Computed values

Compound  Space group  Theory  Remark  Result
TaVO5  #15  r2SCAN+rVV10  -  formation energy -2.82 eV per atom
Ge, doped with 10^19.45 cm⁻³ Ga, grown at 700 °C  -  VASP (PBEsol with hybrid band edges)  in holes, at the solubility limit  log10 of the doping limit per cm³ 20.49